{"formula": "chalcopyrite silver indium telluride (110) grown on cubic carbon(100)", "xc": "r2SCAN+rVV10 with HSE06 band edges", "valence band offset (AgInTe2 relative to C) [eV]": 0.56, "conduction band offset (AgInTe2 relative to C) [eV]": -3.95}